Simulation summary

transition-state theory on r²SCAN+rVV10 predicts that the reaction TiI4 → TiI3* + I* at a full inhibitor layer of butanethiol (bound by BuSH → C4H9S* + ½ H2; 6.1 per nm²) on bare Cu(111) (1.48 nm² cell, gas at 10 Pa) (remark: not checked against measurements; a surface atom is drawn up, over an unknown barrier; from a constrained structure, not a true saddle; its electronic state is in doubt; the final products' energy is unknown; with estimated vibrations) has a log10 of the net rate per site in s⁻¹, ignoring competing reactions (250 °C) of -21.7, a log10 of the net rate per site in s⁻¹, ignoring competing reactions (400 °C) of -17.0 and a log10 of the net rate per site in s⁻¹, ignoring competing reactions (550 °C) of -14.0.
r²SCAN+rVV10 gives MoO2Cl2 adsorbed on Mo(110) surface covered by half a monolayer of oxygen on triply coordinated sites in a (2×1) pattern (surface cell area 1.12 nm²) (remark: not checked against measurements; a bond of the adsorbed molecule is much longer than in the gas) a molecular adsorption energy (negative if bound) of -2.54 eV.
r²SCAN+rVV10 gives the reaction SiMe2(NMe2)2 → C6H17N2Si* + H* (by C-H scission, with the H going to the surface's N; SiMe2(NMe2)2 = bis(dimethylamino)dimethylsilane) on bare cubic TaN(100), distorted (1.54 nm² cell) (remark: a structure isn't fully relaxed; the ideal slab's distortion is peculiar to this cell) a Bader charge of the reacting Ta atom at the transition state of 1.70 e, a Bader charge of the reacting N atom at the transition state of -1.72 e, a Bader charge of the reacting C atom at the transition state of -1.14 e and a Bader charge of the reacting H atom at the transition state of 0.32 e.
r²SCAN+rVV10 predicts that the reaction ZrCp(NMe2)3 → Zr(NMe2)3* + C5H5* (ZrCp(NMe2)3 = (cyclopentadienyl)tris(dimethylamido)zirconium) on bare TiN(100) (1.16 nm² cell) (remark: this method missed its lab check on barriers; crowded by its periodic images; from a constrained structure, not a true saddle) has an activation barrier (from the adsorbed state) of 1.19 eV.
HSE06-D3(BJ)//r²SCAN+rVV10 gives the reaction Ru(dmpd)* + H2 → RuH(dmpd)* + H* (with that H on an atom that held the fragment) on methylated amorphous SiO2 (a model of SiOCH), with 2.8 Si-CH3 and 1.4 OH per nm², carrying the product of O-H* + Ru(dmpd)2 → O-Ru(dmpd)* + Hdmpd (surface cell area 1.45 nm²) (remark: not checked against measurements; one patch of a glass that a learned potential made; the precursor's own reaction is doubtful; the slab may have a lower form) an activation barrier (from the adsorbed state) of 0.98 eV, a transition-state energy (relative to the separated reactants) of 0.44 eV and a reaction energy (from the separated reactants to the adsorbed products) of 0.31 eV.
optB88-vdW//r²SCAN+rVV10 gives the reaction [C5H6O2]H* + CoCp2 → [C5H6O2]Co(C5H5)* + CpH (CoCp2 = bis(cyclopentadienyl)cobalt) at a full inhibitor layer of acetylacetone (enol) (bound by Hacac → C5H7O2* + ½ H2; 2.5 per nm²) on bare ruthenium(0001) (surface cell area 1.57 nm²) (remark: not checked against measurements) a transition-state energy (relative to the separated reactants) of 0.99 eV, an activation barrier (from the adsorbed state) of 2.10 eV, a reaction energy (from the separated reactants to the adsorbed products) of -0.05 eV and a reaction energy (from the separated reactants to the separated products) of 0.45 eV.
transition-state theory on rev-vdW-DF2//r²SCAN+rVV10 gives the reaction MoCl5 → MoCl4* + Cl* at a full inhibitor layer of aniline (bound by aniline → C6H6N* + H*; 4.5 per nm²) on clean TiSi$_{2}$(001) with the C54 structure (supercell area 1.57 nm², p$_{gas}$ = 10 Pa) (remark: not checked against measurements; from a constrained structure, not a true saddle; its electronic state is in doubt; other bonds change too; the adsorbed precursor is ionized, so this holds only at about one per cell; the inhibitors move aside, over an unknown barrier; the product can fall back, so it assumes a further step that takes 1 s; the slab has a lower form; the top may be a constrained point on the way into the layer; with estimated vibrations) a log10 of the net rate per site in s⁻¹, ignoring competing reactions (250 °C) of -19.8, a log10 of the net rate per site in s⁻¹, ignoring competing reactions (400 °C) of -15.9 and a log10 of the net rate per site in s⁻¹, ignoring competing reactions (550 °C) of -13.5.
ωB97M-V//r²SCAN+rVV10 gives the reaction HfCl4 → HfCl3* + Cl* on amino-functionalized HfO$_{2}$(001) (monoclinic phase, μ-NH$_{2}$ coverage 3.8/nm², μ-OH coverage 3.8/nm²) (surface cell area 1.06 nm²) (remark: r2SCAN+rVV10 missed its lab check on barriers; a lower path may exist; the slab has a lower form) an activation barrier (from the adsorbed state) of 1.76 eV and a transition-state energy (relative to the separated reactants) of -0.84 eV.